Simulation summary

hybrid DFT (HSE06) run on CsTl2WCl8 [P2/m] finished: theoretical direct band gap = 1.29 eV
hybrid DFT (HSE06) run on CrUO4 [Pbcn] finished: theoretical direct band gap = 3.32 eV
hybrid DFT (HSE06) run on NiGa2GeO6 [C2/c] finished: theoretical direct band gap = 3.59 eV
hybrid DFT (HSE06) run on Cs2VCl4F2 [C2/m] finished: theoretical direct band gap = 3.11 eV